According to RPBE//rev-vdW-DF2, CH2C(O)O adsorbed on Ir(100) (remark: the same calculation in rev-vdW-DF2 missed its lab check) has a formation energy taking CH4(g), H2O(g) and H2(g) as reference states of 3.21 eV.

According to RPBE//rev-vdW-DF2, the reaction Al(CH3)2Cl* + NiCl2* → Al(CH3)2Cl2* + NiCl* on Al-terminated NiAl(100) (remark: only an estimate, as no saddle converged; further bonds break past the saddle) has a barrier height from the separately adsorbed reactants of 0.44 eV.

At the DD-PBE0 on HSE06 geometries level, a Mo substitutional on Si in 4H-silicon carbide (4H polytype, charge -1, spin 3/2, on the quasi-cubic site of Si, about Cs symmetry, nucleus: Si with 4 C at 1.85 to 1.89 Å, 3.11 Å from the atom with the most spin, mean of 2 alike) (remark: the isotropic part lacks core polarization) shows an isotropic HFCC of ²⁹Si of -26.9 MHz and an anisotropic part b of the silicon-29 hyperfine interaction (where A∥ = a + 2b) of -1.02 MHz.

According to HISS, a Tc substitutional on Zr in monoclinic zirconia (#14) (net spin moment: 2 μB for charge -3, 1 μB for charge -4, metastable defect configuration for charge -4) (remark: one charge is never the lowest (negative U); the spin is unsure; one charge would lose its carrier to a band) has a configuration-coordinate difference ΔQ between the q = -3 and q = -4 equilibrium geometries of 3.77 amu^½ Å and a largest single-atom relaxation between charge states -3 and -4 of 0.27 Å.

According to rev-vdW-DF2, Nb at the coincidence interface between Mo(110) and bilayer graphene (solute coverage of one atom per 1.12 nm², surface unit cells matched 16:22, relative rotation 6.2°, -0.1% and -2.6% strain on graphene) (remark: the same calculation in r2SCAN missed its lab check; an idealized interface, with no sites tried inside the graphene) has a Rice-Wang change in work of separation per solute atom, solute on the Mo fracture surface (negative if embrittling) of 0.31 eV.

At the r2SCAN+rVV10 level, the reaction 1/2 S2(g) → S(surface) on initially clean Au(100) after adsorption of 3.0 S atoms per nm² (cell area 1.34 nm²) (remark: this method missed its lab check) shows a coverage-averaged reaction energy, 0 → this coverage of -1.54 eV and a ΔE_r averaged over the coverage interval starting at 0.7 nm⁻² and ending at this coverage of -1.56 eV.

According to PBEsol ΔSCF on r2SCAN+rVV10 geometries, a surface Si atom (bonded to 3 Si, and to O of the adsorbate; 1.5 Å below the adsorbate-free surface's top heavy atom) beside reacted Si(OEt)4 (split into C6H15FO3Si (with F from the slab, with no bond to the surface) and C2H5O (on Si)) on F-terminated Si(100)-(2×1) (one F per dimer atom) (θ = 0.85 nm⁻²) (remark: its lab check passed, but had no case like this; other products may be lower) has an E_B(Si 2p3/2) (adsorbate-free surface E_vac = 0, calibrated to one experimental line) of 106.19 eV and a Si 2p3/2 BE shift from the substrate signal of 0.56 eV.

According to DFT (PBEsol), migration of the N interstitial in cubic scandium oxide (path: the lowest for long-range travel, charge +3) (remark: a rival form or path lies close; not checked against measurements) has a lowest principal component of the activation elastic dipole tensor, transition state minus the orientation average of the ground state (positive if the crystal expands) of -7.2 eV, an intermediate principal value of the saddle-point elastic dipole tensor relative to the orientation-averaged ground state (positive = expansive) of -4.3 eV and a ΔP_max, largest principal elastic dipole of the transition state after subtracting the orientation-averaged ground-state dipole (positive for dilatation of the crystal) of 1.9 eV.

According to r2SCAN with HSE06 band edges, a Pt substitutional on Zr in HfZrO4 (HZO) (#4) (ordered alloy) (remark: spin-orbit coupling matters here, and is left out; less sure for a partly filled d or f shell; the host's gap may be too narrow) has a (-2/-4) CTL above the VBM of 3.98 eV and a (-2/-4) CTL below the CBM of 1.73 eV.

According to HSE06 hybrid DFT, an unsaturated bond on a Ga atom bonded to three N atoms, close to the interface of SiO2 on the polar faces of Al0.25Ga0.75N (0.6 Å into the Al0.25Ga0.75N from interface 1, the metal face, (0001), of Al0.25Ga0.75N against SiO2, total charge 0, reaction: among the atoms of Ga-H + H2O, a step that breaks Ga-H, Ga-O and O-H and forms Al-O, Ga-O and H-H) (remark: one path at one site in one model; a more direct path may be much lower; may include a change elsewhere in the stack; not checked against measurements) has a forward reaction barrier of 1.29 eV and a barrier height for the reverse reaction of 0.25 eV.

At the DFT (PBEsol) level, the band of the antisymmetric As-H stretch of AsH2 bonded to Si (one mode per cell) at the reacting site after the step AsH3(g) → AsH2* + H* (at the two atoms of one dimer (bare Si and bare Si)) on clean Si0.75Ge0.25(001)-2×1 (2.4 nm² cell) (remark: the product may have lower forms) shows an average length of the stretching bonds of 1.538 Å.

According to r2SCAN meta-GGA, a free-standing (111) slab, 3.1 nm thick, of Cu (copper) (#225) (slab of 15 atomic layers, ordered O adlayer (9 atoms/nm²) on the top surface, 300 K, transport along [10-1], projected onto atomic spheres) (remark: magnetic here, unlike the bulk, perhaps spuriously; functionals differ widely on its moments) has a relative surface-state contribution to the ballistic conductance (states with over 75% weight within 5 Å of the surface) of 1 %.

According to r2SCAN meta-GGA, a C substitutional on Al in 2H-aluminum nitride (net spin moment: 1 μB for charge -2, 0 μB for charge -3, metastable defect configuration for charge -2) (remark: one charge is never the lowest (negative U); such energies were too low in their lab check) has a vertical photoionization energy for electron emission from charge state -3 of 1.72 eV and a vertical emission energy for radiative hole capture at charge state -3 of 3.18 eV.

At the r2SCAN meta-GGA level, Mg on Al's site in alpha-Al2O3 (R-3c) (charge -1, C3 symmetry) shows a mean separation of the defect's magnesium atom from 3 neighbouring oxygen atoms of 1.945 Å and a total spin moment m_spin of 0 μB.

According to rev-vdW-DF2, the reaction Cu(Me-amd)* → Cu* + Me-amd* on Al-terminated θ-CuAl2(001) precovered with 6.8 CH3 per nm² (1.46 nm² cell, Me-amd: N,N'-dimethylacetamidinate) (remark: this method missed its lab check on clean surfaces' barriers; the surface itself rearranges; the layer rearranges into a higher form than its reference, and a lower one may exist; the saddle has no imaginary mode on a rigid slab) has a reaction barrier measured from the adsorbed reactant of 0.21 eV.

At the rev-vdW-DF2 level, the band of the umbrella of CH3 bonded to three Mo (mixed with the antisymmetric deformation of CH3 bonded to three Mo; one mode per cell) at the reacting site after the step OMe* → O* + CH3* (earlier: OMe is adsorbed alone) on pristine Mo(110) slab (simulation cell of 1.1 nm²) (remark: not checked against measurements; the product may have lower forms) shows an absolute IR intensity A per cell (E-field perpendicular to the surface) of 11 km/mol.